First-principles data

According to r2SCAN, SrAuSn4 (space group Cmcm) has a Drude plasma frequency of 5.15 eV, an rms electron group velocity at EF of 8.39 ×10⁵ m/s, a ρλ of 16.6 ×10⁻¹⁶ Ω m², a ħω_p,min of 2.29 eV, a largest principal plasma frequency of 6.51 eV and a resistivity scaling figure of merit ρλ for the best axis of 10.9 ×10⁻¹⁶ Ω m². At the r2SCAN level, KNa2P3O6N3H3·2H2O (space group P-1, #2) shows an energy above hull (E_hull) of 62 meV atom⁻¹, an E_coh of 4.29 eV per atom and a D_calc of 2.33 g/cc. At the r2SCAN level, S2 Sc2 Se1 (space group Immm, #71) shows an Eg (r2SCAN, no SOC) of 1.57 eV. According to r2SCAN, Al2 Cu1 Ni1 Rh2 Ti2 (space group P-4m2, #115) (remark: metallic, and in good metals electrons carry most of the heat) has a B/G ratio of 2.71, a P-wave velocity VP of 6.16 km s⁻¹, a transverse acoustic velocity of 3.06 km s⁻¹, a Debye velocity of 3.44 km s⁻¹, a Debye temperature (ΘD) of 429 K and a minimum lattice thermal conductivity κ_min of 1.2 W/m·K. At the r²SCAN+rVV10 shifted to the HSE06 gap level, C6H18MnN4Se3Sn (space group P-1) shows a RI (long-wavelength limit) of 1.98, an electronic contribution to the dielectric constant of 3.91, an index of refraction n for 589 nm light of 2.07, a long-wavelength birefringence of 0.095, a birefringence Δn at 589 nm of 0.127 and an energy at which direct absorption first reaches 1 per micrometre of 2.60 eV. At the r2SCAN level, SrCuZnGa (space group R3m) shows a NN Cu–Zn separation of 2.47 Å, a NN Zn–Ga separation of 2.58 Å and a NN Sr–Cu separation of 3.13 Å. According to r2SCAN, CaCrAl11 (space group C2/m) has a volume per atom of 17.0 Å^3/atom. According to HSE06, silver lead cadmium fluoride (Ag2PbCdF8) (space group I-4m2, #119) has a calculated Eg (direct) of 0.81 eV, a bandgap calculated with spin–orbit coupling (SOC) of 0.74 eV and a calculated SOC-corrected minimum direct gap of 0.74 eV. At the r2SCAN level, BiVSe2 (space group C2) shows a Bi 6s electron count per atom (filled states) of 1.9, an occupied Bi 6s band center relative to the Fermi level of -10.91 eV, a Bi 6p electron count per atom (filled states) of 2.8, an occupied Bi 6p band center relative to the Fermi level of -2.83 eV, a V 3d electron count per atom (filled states) of 3.7 and an occupied V 3d band center relative to the Fermi level of -1.91 eV. At the r2SCAN level, Ge1 O6 Ra1 Te1 (space group P-6c2, #188) shows an EFG Vzz (Ra) of -41.3 ×10²¹ V/m², a η of the EFG at Ra of 0.00, an EFG Vzz (Ge) of 0.71 ×10²¹ V/m², a η of the EFG at Ge of 0.00, a Ge quadrupolar coupling constant CQ (absolute value) of 3.35 MHz and a highest pure quadrupole resonance frequency of germanium of 0.559 MHz. According to r2SCAN, lithium gallium tin fluoride (LiGaSnF6) (space group P312, #149) has a compression modulus of 66 GPa. According to r²SCAN+rVV10, barium indium antimonide (Ba5In4Sb6) (space group Pmmn, #59) has a VBM-referenced center of mass of the occupied Sb 5s partial DOS of -8.87 eV, a Sb 5p electron count per atom (filled states) of 4.3 and a VBM-referenced center of mass of the occupied Sb 5p partial DOS of -1.85 eV.